DFT results

Compound  Space group  Case  Theory  Remark  Result
tantalum vanadium chromium nitride Ta₄VCr₂N₇  No. 12  -  DFT-PBEsol  doubtful  net moment 0.22 μB per atom
AlBiLaO₆Sc  No. 146  -  DFT (LDA)  -  energy of formation -3.22 eV per atom
ordered SbP₀.₅As₁.₅Ga  No. 160  -  SevenNet-0 (machine-learned potential)  -  energy of formation -0.08 eV per atom
ordered Sn₀.₅Ge₀.₅  No. 156  +2.4% isotropic strain within the (0001) plane  DFT-PBEsol  -  volume 29.6 Å³ per atom
Na6ZnSn2  C2/m  -  DFT-PBEsol  -  energy of formation -0.16 eV per atom
AgCuCoIn  F-43m  at 10 GPa  DFT-PBE  -  density of states within about 0.2 eV of the Fermi level 0.590 states/eV per atom; mean Fermi velocity 4.770 10⁵ m/s; spin polarisation near the Fermi level -14.98 %; largest spin moment on one atom 0.497 μB
ClN₂P  No. 156  -  rev-vdW-DF2  -  density of states within about 0.4 eV of the Fermi level 0.388 states/eV per atom
Ge₂O₆SnTi  No. 25  -  SevenNet-l3i5 (machine-learned potential)  without LO-TO splitting  top optical phonon 877 cm⁻¹